First-principles data

* orthorhombic ordered K₀.₆Na₀.₄Cl in Immm, (010) surface, 12.1 Å film: HSE06@PBE ionization energy 7.32 eV
* orthorhombic MnCoPdNi in Pmm2: DFT-PBEsol average Fermi velocity 2.664 10⁵ m/s, spin polarization near EF -41.17 %, Hill shear modulus 83.24 GPa, E_VRH 217.6 GPa, maximum local spin moment 3.352 Bohr magnetons, ν (Hill average) 0.307
* epsilon-Ag₃Sn, (100) surface, 9.8 Å film: DFT-PBE E_vac − EF 4.37 eV
* monoclinic TaSnSe₄ in P2/m, atomically thin sheet, 1 layer: rev-vdW-DF2 electronic density of states near the Fermi level (within about 0.2 eV) 0.439 states/eV per atom
* Ni2Si in Pnma, (100) surface, 4.9 Å film: DFT-PBEsol electronic density of states near the Fermi level (within about 0.2 eV) 0.738 states/eV per atom
* orthorhombic ordered Mg₀.₅Zn₀.₅O in Cmmm, neutral magnesium vacancy (V_Mg), 32-atom cell: DFT-PBE total spin moment ms of the cell 2 Bohr magnetons, maximum local spin moment 0.301 Bohr magnetons
* NaMoO2 in R-3m, (11-20) surface, 7.1 Å film: DFT-PBEsol electronic density of states near the Fermi level (within about 0.2 eV) 0.238 states/eV per atom
* rhombohedral CaMgGe₂Si₂ in R3m, substitutional tin on the germanium site (Sn_Ge) (site 2 of 2), 1 in 8: DFT-PBEsol electronic density of states near the Fermi level (within about 0.4 eV) 0.239 states/eV per atom
* Fe2Co6NiSi3 in P-3m1: DFT-PBEsol unit-cell parameter a 3.905 Å, length of lattice vector c 9.601 Å
* wurtzite-derived MgGeN₂, (100) surface, 5.5 Å film: DFT (LDA) avg. NN distance rNN 1.813 Å, slab thickness between the outermost nuclei 3.712 Å, smallest interatomic separation 1.753 Å
* orthorhombic ordered In₀.₈Ga₀.₂Sb₀.₂As₀.₈ in Imm2: DFT-PBEsol average distance from As to its 4 nearest neighbors 2.616 Å
* monoclinic PtAu₃ in C2/m, (010) surface, 8.5 Å film: EAM (force field) surface energy 0.73 J/m^2